First-principles data

When TiMo4AlC2 (P-6m2) is calculated with WC (remark: doubtful: it includes the strain energy of another functional's geometry), the formation energy is -0.18 eV/atom.

When InTaO4 (indium tantalate) (I41md) is calculated with DFT (LDA) (remark: doubtful: it includes the strain energy of another functional's geometry), the formation energy is -2.64 eV/atom.

When Ir4In4AlB (C2/m) is calculated with N12, the formation energy is -0.36 eV/atom.

When Rh6ZnAgGa4 (I4/mmm) is calculated with BEEF-vdW, the formation energy is -0.52 eV/atom.

When CuInAl3GaO8 (R3m) is calculated with hybrid DFT (HSE06), the formation energy is -2.32 eV/atom.

We ran DFT (r2SCAN) on NbIrAl2 (P4/mmm) and found that its formation energy is -0.73 eV/atom.

We ran AM05 on ScGa4AlP6 (P3m1) (remark: doubtful: it includes the strain energy of another functional's geometry) and found that its formation energy is -0.48 eV/atom.

We ran SG4 on ZrNbCGe (P-3m1) and found that its formation energy is -0.79 eV/atom.

When Cs2YSbTe4 (P2/m) is calculated with PET-OMat-S (machine-learned potential), the formation energy is -0.97 eV/atom.

We ran BEEF-vdW on Ti2PtPdIn2 (P-6m2) and found that its formation energy is -0.44 eV/atom.

We ran BEEF-vdW on FeIr2Mg3 (P4/mmm) (remark: not the ground state) and found that its formation energy is -0.12 eV/atom.

When BaCdAl2Si (Imm2) is calculated with DFT (LDA) (remark: doubtful: it includes the strain energy of another functional's geometry), the formation energy is -0.29 eV/atom.

We ran hybrid DFT (HSE06) on ordered Ta0.75Nb0.25Pd (I4/mmm) and found that its formation energy is -0.36 eV/atom.

We ran MS1 on V4NiGaC2 (P-6m2) and found that its formation energy is -0.42 eV/atom.

When KAgZnSeS (P-1) is calculated with PET-MAD-S 1.6 (machine-learned potential), the formation energy is -0.87 eV/atom.

We ran DFT (r2SCAN) on BaGe2O5 (barium digermanate) (C2/c) and found that its formation energy is -2.16 eV/atom.